Computed values

compound  space group  functional  remark  formation energy per atom [eV/atom]
orthorhombic LaNi$_{4}$Zn  Cmmm  HSE06 hybrid DFT  -  -0.29
In3Sc2Au2Zn  P-4m2  HSE06 hybrid DFT  -  -0.43
Hf2W3CN4  P3m1  PET-OMat-S (machine-learned potential)  -  -0.77
CoFeB2  Amm2  r2SCAN meta-GGA  -  -0.24
Sc3Ir2Ni  Cmmm  r2SCAN meta-GGA  -  -0.93
tetragonal Ta$_{3}$VW$_{4}$  P4/mmm  HSE06 hybrid DFT  -  -0.07
Mg2Mn2S3Se  R3m  HSE06 hybrid DFT  not the ground state  -1.33
rhombohedral Be$_{2}$Hg$_{3}$Se$_{5}$  R3m  DFT (PBEsol)  -  -0.32
tetragonal Ag$_{2}$O$_{4}$U  I4/mmm  MACE-MPA-0 (machine-learned potential)  -  -1.84
Ga5P4As  R3m  AM05  -  -0.39
cubic AuBa$_{2}$P  Fm-3m  DFT (PBEsol)  -  -0.89
trigonal Cu$_{3}$O$_{4}$P  P-3m1  rVV10  -  -1.20